First-principles data

## α-cristobalite SiO<sub>2</sub>(101) at a hydroxyl coverage of 4.9 nm⁻² (one OH per silanol Si), reaction O-TiBr3* + H2O → O-TiBr2(OH)* + HBr (co-reactant's ligand exchange; following O-H* + TiBr4 → O-TiBr3* + HBr; the grafted Ti is bonded to one O of the surface), cell area 1.63 nm²
transition-state theory on RPBE//r2SCAN+rVV10 results
remark: r2SCAN+rVV10 missed its lab check on barriers
log10(k<sub>f</sub>/s⁻¹) at 300 °C starting from the adsorbed pre-reaction complex: 6.4